With DFT-PBEsol, we obtain for AuAg3Sn4 (P2/m, #10) an average of the 8 shortest interatomic distances from the Au site of 2.822 Å.
With DFT-PBE, we obtain for NdFeAuSi3 (P-6m2, #187) an electronic density of states near the Fermi level (within about 0.2 eV) of 1.347 states/eV per atom, a DOS spin polarization near EF of 66.79 % and a highest spin moment of any atom of 3.065 μ_B.
With DFT-PBEsol, we obtain for BaCa3O4 (C2/m) (-0.75% biaxial strain in the (010) plane) a strain energy of 1.084 meV per atom and an average in-plane stress (σxx + σyy)/2 (tensile > 0) of -1.421 GPa.
Calculations on rutile-type tantalum(IV) oxide with DFT-PBE yield an electronic density of states near the Fermi level (within about 0.2 eV) of 0.425 states/eV per atom.
Calculations on ordered AlP0.5As0.5 (R3m, #160) (+1.2% biaxial strain parallel to (0001)) with DFT-PBEsol yield a strain energy of 3.284 meV per atom and an average in-plane stress (σxx + σyy)/2 (tensile > 0) of 2.003 GPa.
Calculations on Si8C5Ge3 (Pm, #6) (external pressure of 5 GPa) with DFT-PBEsol yield a volume per atom of 13 Å3/atom.
Calculations on tetragonal zirconium(IV) oxide (-0.5% biaxial strain parallel to (001)) with SevenNet-l3i5 (machine-learned potential) yield a strain energy of 0.957 meV per atom and an average in-plane stress (σxx + σyy)/2 (tensile > 0) of -2.620 GPa.
Calculations on LiLu2Pt (Fm-3m, #225) (ε_[001] = -0.8%, uniaxial) with DFT (LDA) yield an electronic density of states near the Fermi level (within about 0.2 eV) of 0.703 states/eV per atom and a Fermi velocity averaged over the Fermi surface of 3.139 10⁵ m/s.
Calculations on cubic CsGeBr3 (Pm-3m) with DFT-PBE yield a crystal density of 4.158 g/cm³, a nearest-neighbor distance averaged over all atoms of 3.045 Å, a lattice constant a of 5.623 Å and an average of the 6 shortest interatomic distances from the Ge site of 2.812 Å.
Calculations on Ge7Si5 (R3, #146) with DFT-r2SCAN yield a volume per atom of 22 Å3/atom.
Calculations on Cu2GaBS4 (I-4) with DFT-PBEsol yield a harmonic average of the effective mass of holes over crystal directions of 0.821 m0.
Calculations on YSc2AlN4 (R3m, #160) with PET-OMAD-S (machine-learned potential) yield a volume per atom of 11 Å3/atom.
Calculations on rhombohedral elemental antimony with DFT-PBEsol (remark: doubtful: the average over energy may be far from the value at the Fermi level itself, and can even change the other way) yield an electronic density of states near the Fermi level (within about 0.2 eV) of 0.073 states/eV per atom.
Calculations on PbSrNb2O6 (P4/mmm, #123) (+2.4% biaxial strain in (001), no Poisson relaxation) with DFT-PBE yield an electronic density of states near the Fermi level (within about 0.2 eV) of 0.344 states/eV per atom, a strain energy of 18.11 meV per atom and an average in-plane stress (σxx + σyy)/2 (tensile > 0) of 8.723 GPa.
With DFT (LDA), we obtain for a sheet of HfZrVSe6 (remark: doubtful: it includes the strain energy of another functional's geometry) a ΔEf of -1.0 eV per atom.
Calculations on Mo4FeCoB4 (P4/m, #83) (-2% biaxial strain parallel to (110)) with DFT-PBE yield a volume per atom of 10 Å3/atom.